DFT results

We ran r²SCAN on ScNiRhCu [Pmmm] and found that its interband contribution to ε_2 at 3 eV is 16 and its interband contribution to ε_2 at 5 eV is 7.8.